When a complex of silicon-site magnesium and silicon-site beryllium (Mg$_\text{Si}$–Be$_\text{Si}$) in 4H-silicon carbide (Si(h)–Si(h) pair, M = 2 μB (q = 0), M = 1 μB (q = -1), metastable at q = -1) is calculated with r2SCAN + one-dimensional multiphonon theory with HSE06 coupling (remark: the spin is unsure; from an extrapolated curve; near or past the s-wave limit, so it only shows fast capture; such values missed their lab check badly, and real capture can be far faster), the direct multiphonon capture cross-section at 300 K (hole capture at charge -1) is 3.3e-14 cm².

When P on N's site next to a vacancy of N in wurtzite GaN (P63mc) (net spin 1 μB at charge 0 and 0 μB at charge -1) is calculated with r2SCAN + one-dimensional multiphonon theory with HSE06 coupling (remark: other routes probably dominate; such values missed their lab check badly, and real capture can be far faster), the direct multiphonon capture cross-section at 300 K (hole capture at charge -1) is 1.3e-23 cm².